First-principles data

1. ZrSn$_{3}$Se$_{5}$Te$_{3}$ (P3m1), keeping the ZrPt$_{3}$Se$_{5}$Te$_{3}$ lattice: rev-vdW-DF2 (remark: doubtful: the average over energy may be far from the value at the Fermi level itself, and can even change the other way) mean density of states in a window of roughly ±0.4 eV centred on E$_{F}$ 0.419 states/eV per atom